DFT results

## α-aluminium trifluoride, Mo interstitial (Mo(i))
HSE06 results
remark: a lower state may be missing; this method missed its lab check on levels
emission FWHM at room temperature for hole capture in charge state +1: 0.82 eV

## elementary step SiCl2I2* → SiClI2* + Cl* on Si-terminated MoSi2(10-11) (hexagonal phase)
optB88-vdW//rev-vdW-DF2 results
remark: not checked against measurements; the surface itself rearranges
ΔEr (each adsorbed species calculated separately): -1.10 eV

## the reaction Rh(CH2CCH2)(CO)2* → Rh(CO)2* + CH2CCH2* on Si-terminated MnP-type RhSi(011) (axes b < a < c)
r2SCAN+rVV10//rev-vdW-DF2 results
remark: this method puts whole depositions too far uphill
ΔEr (each adsorbed species calculated separately): 0.12 eV

## decomposition of adsorbed CH3CHC to adsorbed CH2CHC and adsorbed H on silicon-terminated HfSi(210) (indexed with b < c < a)
optB88-vdW//rev-vdW-DF2 results
remark: not checked against measurements
ΔEr (each adsorbed species calculated separately): 0.13 eV

## amorphous HfO2 with 6.7×10¹⁴ OH/cm², reaction O-H* + HfCl4 → O-HfCl3* + HCl at a full inhibitor layer of iodoethane (bound by EtI → C2H5* + I*; 1.7 per nm²), less one molecule per cell,, at a gas pressure of 10 Pa, in a 1.19 nm² simulation cell
transition-state theory on rev-vdW-DF2//r2SCAN+rVV10 results
remark: not checked against measurements; one patch of a glass that a learned potential made; with estimated vibrations
lg(r_net / s⁻¹) per site, competing pathways excluded, T = 150 °C: -3.4
lg(r_net / s⁻¹) per site, competing pathways excluded, T = 250 °C: -0.2
lg(r_net / s⁻¹) per site, competing pathways excluded, T = 350 °C: 1.9

## 4H-carborundum, Ti–vacancy complex (Ti(Si)–v(Si)), 4H polytype, charge -2, spin 1, on the hexagonal site of Si and the quasi-cubic site of Si, about Cs symmetry, nucleus: Si with 4 C at 1.84 to 1.90 Å, 3.7 Å from the atom with the most spin, mean of 2 alike
PBEsol on HSE06 geometries results
remark: the isotropic part lacks core polarization
²⁹Si isotropic hf coupling (Axx + Ayy + Azz)/3: 8.38 MHz
²⁹Si anisotropic HFCC A_aniso (A∥ = A_iso + 2A_aniso): -0.42 MHz

## t-phase Hf0.5Zr0.5O2 (P42/nmc) with 6.25% Sr (cation-site basis) and 3.12% compensating O vacancies (O-site basis), epitaxially strained to the (111) plane of the polar phase at -2% biaxial strain, in its own lowest-energy orientation, single Hf15Zr15Sr2O62 SQS
LDA results
remark: not checked against measurements; the tetragonal cell is distorted, and is tetragonal only on average
mean high-frequency relative permittivity: 5.21

## amorphous mixed oxide of indium, gallium and zinc in the atomic proportions 1:1:2, In atom (bonded to 4 O; to 5 O without the defect; 2.37 Å from the defect) at an O vacancy (charge +2; the missing O was bonded to 2 In and 2 Zn; nearest metals Zn at 2.0 Å, In at 2.4 Å, In at 2.4 Å, Zn at 3.0 Å and Ga at 3.4 Å)
LAK on r2SCAN geometries results
remark: such values missed their lab check, which had only other elements; a learned potential made the glass; includes a lasting rearrangement of the glass
¹¹⁵In quadrupolar coupling constant C_Q: 534 MHz

## Al9Co2 in P21/c, monoclinic
rev-vdW-DF2 results
remark: not checked against measurements
free energy of formation at 200 °C from harmonic phonons: -0.317 eV per atom
free energy of formation at 300 °C from harmonic phonons: -0.313 eV per atom
free energy of formation at 400 °C from harmonic phonons: -0.310 eV per atom

## amorphous In-Ga-Zn oxide (In:Ga:Zn = 2:2:1), O atom (bonded to 3 Ga at 1.85 to 2.02 Å), defect-free, quenched sample 5
r2SCAN with semicore states results
remark: such values missed their lab check; a learned potential made the glass
NQCC C_Q for ¹⁷O: 4.13 MHz

## the reaction CH2OH* → CH2* + OH* on Co/Si-terminated CoSi(100)
harmonic transition-state theory on optB88-vdW//rev-vdW-DF2 results
remark: the same calculation in rev-vdW-DF2 missed its lab check on barriers
base-10 logarithm of the forward reaction rate constant in s⁻¹ at 200 °C: 12.3
base-10 logarithm of the forward reaction rate constant in s⁻¹ at 300 °C: 12.5
base-10 logarithm of the forward reaction rate constant in s⁻¹ at 400 °C: 12.6
log10 of the backward rate constant in site⁻¹ s⁻¹ at 300 °C and unit coverages: 3.1

## gas-phase reaction NH2CH2CH2NH2 → CH2CH2NH2 + NH2
RPBE//PBE0-D3(BJ) results
remark: not checked against measurements
reaction enthalpy at 298 K: 316.7 kJ mol⁻¹

## heavily doped InGaZnO4 (R3m) in which 3.1×10²¹ tungsten atoms per cm³ replace 25% of the gallium atoms, crystal with Ga and Zn in separate layers, periodic array of neutral dopants, at the undoped r2SCAN lattice, a competing form, site symmetry 3m
r²SCAN results
remark: not checked against measurements
energy relative to the preferred form with site symmetry m: 0.06 eV
mean nearest-neighbour distance of tungsten: 1.993 Å
minimum nearest-neighbour distance of W: 1.947 Å
longest W nearest-neighbor bond length: 2.080 Å
W displacement from the substitutional site: 0.02 Å
total magnetic moment per dopant: 2.31 Bohr magnetons

## amorphous mixed oxide of indium, gallium and zinc in the atomic proportions 1:3:2, interstitial H (charge 0; as H on metal; nearest metals Zn at 1.6 Å, Ga at 2.5 Å, Zn at 2.8 Å, Ga at 3.0 Å and In at 3.2 Å)
r²SCAN results
remark: not checked against measurements; a learned potential made the glass; the structure isn't a minimum in HSE06; this form is never the stable one in HSE06
rms EPR linewidth ΔB_rms (whole pattern, In, Ga and H hyperfine structure): 14.7 mT
standard deviation of the complete electron paramagnetic resonance line shape from hyperfine coupling to all indium, gallium and hydrogen nuclei but the single largest contributor: 3.3 mT
spin delocalization (participation ratio, fraction of the ~170-atom cell): 0.040

## (21-33) twin boundary in hexagonal close-packed titanium
r2SCAN + Landauer transport results
remark: this method missed its lab check; a lower structure may exist; may depend on the cell's size
specific resistance: 2.59 fΩ m²
R̄: 61.7 %
ballistic Landauer conductance per unit area: 0.2384 ×10¹⁵ S/m²

## decomposition of surface-bound NH2NH to surface-bound NH2N and hydrogen adatom on Ru(0001)
RPBE//rev-vdW-DF2 results
activation energy (Ea) relative to the adsorbed reactant state: 1.30 eV